DFT results

[DD-RSH-CAM] 3C-carborundum, Pt replacing C (Pt_{C}): shortest Pt–Si bond length, q = +2 = 2.23 Å, Pt off-site displacement, q = +2 = 0.00 Å, shortest Pt–Si bond length, q = +1 = 2.24 Å, Pt off-site displacement, q = +1 = 0.25 Å, shortest Pt–Si bond length, q = 0 = 2.25 Å, Pt off-site displacement, q = 0 = 0.42 Å
[binary-encounter-Bethe (BEB) theory on Hartree-Fock orbitals with an ωB97M-V threshold] gaseous InBr3, name: indium tribromide (remark: not checked against measurements): total ionisation cross section σ_ion for 100 eV electrons = 14.4 Å², total ionisation cross section σ_ion for 200 eV electrons = 11.0 Å², total ionisation cross section σ_ion for 500 eV electrons = 6.40 Å², total ionisation cross section σ_ion for 1000 eV electrons = 3.88 Å²